Simulation summary

Within AM05, trigonal BeZnTe$_2$ (P3m1) is found to have a hole mass (harmonic mean over directions) of 0.305 m_e.

Within GGA-PBEsol, brannerite-type thorium titanate (+2% uniaxial strain along [001]) is found to have a hole mass (harmonic mean over directions) of 1.335 m_e, an energy relative to the unstrained cell of 3.530 meV/atom and a uniaxial stress, positive in tension of 4.393 GPa.

tetragonal B$_2$NP (P$\bar{4}$m2) was studied in PBE+D3(BJ), where its hole mass (harmonic mean over directions) equals 0.268 m_e, its shear modulus (Hill average) equals 221.1 GPa, its Young's modulus (Hill average) equals 500.1 GPa, its elastic constant C11 equals 518.1 GPa and its elastic constant C12 equals 29.27 GPa.

Within PW91, Ba2NF (P-3m1) (+3% biaxial strain in the (0001) plane) is found to have a hole mass (harmonic mean over directions) of 2.835 m_e.